Sc5ZrAl4 (P4/mmm) by DFT (r2SCAN) -> mean Bader basin volume (Sc) 13.0 Å³, mean Bader basin volume (Zr) 30.6 Å³, mean Bader basin volume (Al) 26.4 Å³
InRhF₆ (C2/m, No. 12) by r2SCAN+rVV10 -> mean Bader basin volume (In) 11.3 Å³, mean Bader basin volume (Rh) 11.9 Å³, mean Bader basin volume (F) 13.3 Å³
TaCrMn (Imma, No. 74) by DFT (r2SCAN) -> mean Bader basin volume (Ta) 15.5 Å³, mean Bader basin volume (Cr) 12.5 Å³, mean Bader basin volume (Mn) 13.1 Å³
Sr3W5N12 (Ia-3d) by DFT (r2SCAN) -> mean Bader basin volume (Sr) 16.1 Å³, mean Bader basin volume (W) 11.2 Å³, mean Bader basin volume (N) 14.5 Å³
Mg₁₄NiCoO₁₆ (Pmmm, No. 47) by r2SCAN+U -> mean Bader basin volume (Mg) 4.4 Å³, mean Bader basin volume (Ni) 8.6 Å³, mean Bader basin volume (Co) 8.8 Å³, mean Bader basin volume (O) 13.6 Å³
Sc₄FeRu₃ (I4/mmm, No. 139) by DFT (r2SCAN) -> mean Bader basin volume (Sc) 10.3 Å³, mean Bader basin volume (Fe) 19.3 Å³, mean Bader basin volume (Ru) 23.9 Å³
LaTi₂Pt₂ (I4/mmm, No. 139) by DFT (r2SCAN) -> mean Bader basin volume (La) 22.6 Å³, mean Bader basin volume (Ti) 11.1 Å³, mean Bader basin volume (Pt) 29.4 Å³
RbAg₂ZnF₅ (Immm, No. 71) by DFT (r2SCAN) -> mean Bader basin volume (Rb) 23.7 Å³, mean Bader basin volume (Ag) 19.9 Å³, mean Bader basin volume (Zn) 8.1 Å³, mean Bader basin volume (F) 13.0 Å³